Calculated properties

Te3Y2 (P42/mmc), start: HSE06 by G₀W₀@HSE06 with spin-orbit coupling -> margin of the class by G0W0 0.22 eV, inversion energy by G0W0 (negative if inverted) 0.22 eV